Computed values

We ran phonons at Γ and the response to a field (r2SCAN+rVV10) on Mg7Sn2Sb2 (space group Fd-3m, #227) (temperature: 300, bands: hse06, carriers: electrons, doping: 19) and found that its static permittivity, as AMSET was given it is 20.9 and its polar phonon's effective energy is 18 meV.

We ran DFT (r2SCAN) on rock-salt aluminium nitride (temperature: 300, grain: 20) and found that its lattice thermal conductivity in its best direction at 300 K by the Boltzmann equation in r2SCAN is 75.30 W/(m K), its mean lattice thermal conductivity with one isotope of each element at 300 K by the Boltzmann equation in r2SCAN is 75.34 W/(m K), its share of the heat-carrying phonons' scattering that is by four-phonon collisions at 300 K by the Boltzmann equation in r2SCAN is 5.6 %, its free path beyond which half of the heat is carried at 300 K by the Boltzmann equation in r2SCAN is 66.4 nm, its lattice thermal conductivity along a at 300 K by the Boltzmann equation in r2SCAN is 75.30 W/(m K) and its lattice thermal conductivity along b at 300 K by the Boltzmann equation in r2SCAN is 75.30 W/(m K). Measurements on AlN (wurtzite, P63mc) find a thermal conductivity of 260 W/(m K).

When barium aluminum niobate (space group Fm-3m, #225) is calculated with DFT (r2SCAN), the density is 6.42 g/cm³, the energy above competing phases is 10 meV/atom and the cohesive energy is 6.34 eV/atom.

We ran linear response in r2SCAN on La2Pd5Au12 (space group R-3m) and found that its electron-phonon coupling λ is 0.31.

When Ru2HfGa (space group Fm-3m, #225) is calculated with DFT (r2SCAN), the bulk modulus is 214 GPa.

When BaPbLuTaO6 (space group R3, #146) is calculated with DFT (r2SCAN), the bulk modulus is 112 GPa.

We ran derived from displacements and Berry phases for the dielectric response (r2SCAN+U) on CaCo3Ti4O12 (space group R3, #146) and found that its mean frequency of the polar vibrations is 118 cm⁻¹.

We ran DFT (r2SCAN) on the (110) surface of Gd2Si2O7 (space group C2/m) and found that its surface energy is 1.06 J/m2.